Calculations on monoclinic Fe3TaO7 (space group C2/m) with r²SCAN+U+rVV10 yield a formation energy per atom of -2.01 eV atom⁻¹.
With r2SCAN, we obtain for K2CoO3 (space group Cmcm) a formation energy per atom of -1.45 eV atom⁻¹.
Calculations on monoclinic La3CuO4N (space group C2/m) with r2SCAN yield a formation energy per atom of -2.64 eV atom⁻¹.
With r²SCAN+rVV10, we obtain for triclinic YAu2InSe5 (space group P1) a formation energy per atom of -0.73 eV atom⁻¹.
With r²SCAN+rVV10, we obtain for BaAgAs (space group P63/mmc) a formation energy per atom of -0.95 eV atom⁻¹.
With r2SCAN, we obtain for tetragonal Mn6Ni5Cu25 (space group P4/mmm) a formation energy per atom of -0.05 eV atom⁻¹.
Calculations on monoclinic TcAs4 (space group C2/c) with HSE06 yield a formation energy per atom of -0.25 eV atom⁻¹.
With r²SCAN+rVV10, we obtain for triclinic PbAuInO5 (space group P-1) a formation energy per atom of -0.97 eV atom⁻¹.
With r2SCAN, we obtain for orthorhombic TiCu3Au2 (space group Cmce) a formation energy per atom of -0.21 eV atom⁻¹.
With HSE06+D3, we obtain for monoclinic NiScAlS4 (space group P2/c) a formation energy per atom of -1.46 eV atom⁻¹.
Calculations on orthorhombic GaZr3N5 (space group Cmcm) with r2SCAN yield a formation energy per atom of -1.40 eV atom⁻¹.
With r²SCAN+rVV10, we obtain for MgGeBi2 (space group P-4m2) a formation energy per atom of 0.09 eV atom⁻¹.
With r2SCAN, we obtain for hexagonal InNb2N3 (space group P-6m2) (treated as non-magnetic) a formation energy per atom of -0.79 eV atom⁻¹.
With r2SCAN, we obtain for hexagonal Mg2InC (space group P63/mmc) a formation energy per atom of 0.33 eV atom⁻¹.
With r²SCAN+rVV10, we obtain for orthorhombic Al3Si4Sb3 (space group Imm2) a formation energy per atom of -0.04 eV atom⁻¹.
Calculations on monoclinic Ca6La4Y2O15 (space group C2/m) with r2SCAN yield a formation energy per atom of -3.44 eV atom⁻¹.